{"compound": "gas-phase reaction [Cd(NMe2)2]2 → 2 Cd(NMe2)2", "method": "a collision-limit estimate on ωB97M(2)//PBE0-D3(BJ)", "remark": "not checked against measurements", "common logarithm of an upper bound on the high-pressure-limit rate constant in s⁻¹ at 200 °C": 4.2, "common logarithm of an upper bound on the high-pressure-limit rate constant in s⁻¹ at 300 °C": 6.9, "common logarithm of an upper bound on the high-pressure-limit rate constant in s⁻¹ at 400 °C": 8.7}
{"compound": "copper (Cu)", "space_group": "Fm3̄m, #225", "system": "(111) cleavage through a layer of substitutional S on Cu sites, sulfur sheet concentration 4.52/nm², equivalent to 1 in every 4 primitive planar cells, neutral supercell, split at an interlayer distance of 2.06 Å", "method": "r2SCAN meta-GGA", "unrelaxed E_sep (opening δ = 0.25 Å) [J/m^2]": 0.186, "unrelaxed E_sep (opening δ = 0.45 Å) [J/m^2]": 0.475, "unrelaxed E_sep (opening δ = 0.65 Å) [J/m^2]": 0.773, "unrelaxed E_sep (opening δ = 0.9 Å) [J/m^2]": 1.105, "unrelaxed E_sep (opening δ = 1.4 Å) [J/m^2]": 1.578, "unrelaxed E_sep (opening δ = 2.2 Å) [J/m^2]": 1.945}